crystal & system & functional & remark & +1/0 ionization level above the VBM of bixbyite In2O3 [eV] \\
\hline
an O vacancy with added 2 H near the interface of amorphous Al2O3 on bixbyite In2O3(001) & 0.1 Å into the amorphous Al2O3 from interface 1 & r2SCAN & one site in one model; a metastable level in HSE06; the same calculation in HSE06 missed its lab check & 0.46 \\